First-principles data

Calculations on La5Ni2Al3 (Cmcm) with r2SCAN meta-GGA yield a density of 5.78 g/cm³, an energy above competing phases of 3 meV/atom, a cohesive energy of 4.39 eV/atom and a states at Fermi level of 0.84 per eV per atom.
With r2SCAN+rVV10, we obtain for YBiMgSe4 (P2/m) a density of 5.80 g/cm³, an energy above competing phases of 55 meV/atom and a cohesive energy of 4.09 eV/atom.
Calculations on MnHfBr6 (R3) with r2SCAN+rVV10 yield a density of 5.00 g/cm³, an energy above competing phases of -13 meV/atom and a cohesive energy of 3.83 eV/atom.
With r2SCAN meta-GGA, we obtain for FeCo6In3 (P21/m) a density of 9.17 g/cm³, an energy above competing phases of 154 meV/atom, a cohesive energy of 3.92 eV/atom and a states at Fermi level of 0.44 per eV per atom.
With BEEF-vdW, we obtain for La4Pd3Sn (Pmm2) a density of 7.31 g/cm³, an energy above competing phases of 45 meV/atom and a states at Fermi level of 0.86 per eV per atom.
Calculations on rock salt protactinium mononitride with r2SCAN meta-GGA yield a density of 13.46 g/cm³, an energy above competing phases of -160 meV/atom, a cohesive energy of 7.37 eV/atom and a states at Fermi level of 0.55 per eV per atom.
Calculations on Sc3Te2S2 (R-3m) with r2SCAN+rVV10 yield a density of 4.64 g/cm³, an energy above competing phases of 118 meV/atom, a cohesive energy of 5.15 eV/atom and a states at Fermi level of 0.26 per eV per atom.
Calculations on strontium zirconium oxide (SrZrO3) (R3m) with r2SCAN+rVV10 yield a density of 5.31 g/cm³, an energy above competing phases of 53 meV/atom and a cohesive energy of 6.90 eV/atom. Experiment gives SrZrO3 (Pnma) a density of 5.45 g/cm³.
With r2SCAN+rVV10, we obtain for Bi3InS6 (P21/m) a density of 6.12 g/cm³, an energy above competing phases of 21 meV/atom and a cohesive energy of 3.39 eV/atom.
Calculations on La2(CN2)3 (C2/m) with r2SCAN+rVV10 yield a density of 4.06 g/cm³, an energy above competing phases of -321 meV/atom and a cohesive energy of 6.44 eV/atom.
With r2SCAN+rVV10, we obtain for BaIn2P2 (P21/m) a density of 5.24 g/cm³, an energy above competing phases of -15 meV/atom and a cohesive energy of 3.69 eV/atom.
Calculations on BaZn2O3 (Pna21) with r2SCAN meta-GGA yield a density of 5.92 g/cm³, an energy above competing phases of 7 meV/atom and a cohesive energy of 4.30 eV/atom.
With r2SCAN+rVV10, we obtain for YMnSi2 (Cmcm) a density of 4.98 g/cm³, a cohesive energy of 5.03 eV/atom and a states at Fermi level of 0.272 per eV per atom.
Calculations on MoSBr (F-43m) with r2SCAN meta-GGA yield a density of 5.48 g/cm³, an energy above competing phases of -24 meV/atom and a cohesive energy of 4.23 eV/atom.
Calculations on Zr6ON2 (P42/mnm) with r2SCAN meta-GGA yield a density of 6.78 g/cm³, an energy above competing phases of 9 meV/atom, a cohesive energy of 6.75 eV/atom and a states at Fermi level of 0.37 per eV per atom.
With r2SCAN+rVV10, we obtain for Rb2Bi3 (Fmmm) a density of 6.27 g/cm³, an energy above competing phases of 35 meV/atom, a cohesive energy of 2.24 eV/atom and a states at Fermi level of 0.12 per eV per atom.
Calculations on niobium monoarsenide (NbAs) (Fm-3m) (NSP calculation) with r2SCAN meta-GGA yield a density of 7.67 g/cm³, a cohesive energy of 4.99 eV/atom and a states at Fermi level of 0.863 per eV per atom. When NbAs (tetragonal, I41md) is measured, the density is 7.93 g/cm³.
With r2SCAN+rVV10, we obtain for IrSbSe4 (C2/m) a density of 7.28 g/cm³, an energy above competing phases of -20 meV/atom and a cohesive energy of 3.87 eV/atom.
Calculations on LaScTeO6 (P-31c) with r2SCAN meta-GGA yield a density of 5.33 g/cm³, an energy above competing phases of 7 meV/atom and a cohesive energy of 5.74 eV/atom.
Calculations on As2TeSe2 (C2/m) with r2SCAN meta-GGA yield a density of 5.24 g/cm³, an energy above competing phases of 12 meV/atom and a cohesive energy of 2.69 eV/atom.
Calculations on In5As3S3 (Cm) with r2SCAN meta-GGA yield a density of 4.81 g/cm³, an energy above competing phases of 29 meV/atom and a cohesive energy of 3.21 eV/atom.
With r2SCAN meta-GGA, we obtain for SrTl2 (P63/mmc) a density of 8.72 g/cm³, an energy above competing phases of -47 meV/atom, a cohesive energy of 2.43 eV/atom and a states at Fermi level of 0.18 per eV per atom.
Calculations on BaLaN4 (C2) with r2SCAN meta-GGA yield a density of 5.64 g/cm³, an energy above competing phases of 31 meV/atom, a cohesive energy of 5.02 eV/atom and a states at Fermi level of 0.53 per eV per atom.
Calculations on AgCd2InS4 (Cm) with r2SCAN+rVV10 yield a density of 4.85 g/cm³, an energy above competing phases of 27 meV/atom and a cohesive energy of 3.23 eV/atom.